LC-ωPBE-D3(BJ)/SMD//B3LYP-D4 with no outer waters run on aqueous complexation reaction [Ga(C2H3N3)(H2O)5]3+ + C2H3N3 = [Ga(C2H3N3)2(H2O)4]3+ + H2O, ligand, in any protonation state: 1,2,4-triazole (remark: the same calculation in ωB97M-V/SMD missed its lab check; the method's mean absolute error on like measurements is 8.8 log units) finished: binding constant expressed as log10 K at 25 °C = 3.8